First-principles data

4H-SiC, Va_{Si}-Ge_{Si} complex, hexagonal–hexagonal Si site pair, spin magnetic moment 3 μB at charge -1 and 2 μB at charge -2, in a higher-lying local minimum at charge -2
functional: DD-r2SCAN
remark: the spin is unsure; the pair isn't bound at some charges; such values missed their lab check
emission bandwidth at 0 K for hole capture by a center of charge -2: 0.39 eV

monoclinic HfO2, Ta_{Hf}-Sn_{Hf} complex, net magnetization 0 μB (q = +1), 1 μB (q = 0), metastable geometry for q = 0
functional: HSE06
remark: one charge is never the lowest (negative U); the host also self-traps holes; such values missed their lab check
emission bandwidth at 0 K for hole capture by a center of charge 0: 0.52 eV